Computed values

crystal  symmetry  case  theory  remark  core-level O 1s binding-energy shift (relative to the same site in the perfect crystal) [eV]  core-level O 1s binding-energy shift (relative to the mean over O's sites in the perfect crystal) [eV]
ZnGaInO₄  P2/m  substitutional lithium impurity at the zinc site complexed with a substitutional tin impurity at the gallium site, Ga and Zn ordered in rows, charge 0, atom: O with 1 Ga at 1.89 Å, 1 Zn at 2.01 Å, 1 Li at 2.08 Å and 1 Sn at 2.08 Å, 2.1 Å from the defect  PBEsol ΔSCF on r2SCAN geometries  such values missed their lab check  0.18  0.28